[r²SCAN] orthorhombic In7YP8 (Fmmm), near configuration (remark: doubtful): interaction energy of the pair (negative for attraction) = -0.081 eV
[PBEsol] monoclinic Ni5AlPt8Hf2 (C2/m), near configuration (remark: doubtful: the cells may differ in a second way, such as a distortion that only some of them made, so their differences needn't come from the stated change): interaction energy of the pair (negative for attraction) = 0.079 eV